DFT results

## Al₄GaAs₅ in I4̄
PET-MAD-S 1.6 (machine-learned potential) results
bulk modulus B0: 67 GPa

## Ti₃WCu₂ in P4/mmm
r²SCAN results
bulk modulus B0: 152 GPa

## BaSrScHfO6 in F-43m
HSE06 results
bulk modulus B0: 147 GPa

## TaCu in Pm3̄m
PBEsol results
bulk modulus B0: 205 GPa